Simulation summary

r2SCAN+rVV10 gives the band of the Hf-O stretch of OH bonded to two Hf (one mode per cell) at the reacting site before the step O-H* + O-HfCl3* → (O)2HfCl2* + HCl (earlier: HfCl4 binds at O-H and loses Cl as HCl) on amorphous HfO2 with 6.7 OH per nm² (1.2 nm² cell) (remark: one small patch, and a learned potential made the glass; less sure, as it couples to atoms that were held) a portion of the band attributable to the stated motion of 72 %.
r2SCAN+rVV10 gives the band of the rock of CH2 bonded to C and N (the lower in wavenumber of 2 such; 2 modes per cell) at the reacting site after the step O-H* + SiMe3(NC4H8) → O-SiMe2(NC4H8)* + CH4 on amorphous SiO2 with a surface OH density of 4.1 nm⁻² (simulation cell of 1.5 nm²) (remark: one small patch, and a learned potential made the glass; the product may have lower forms) a portion of the band attributable to the stated motion of 28 %.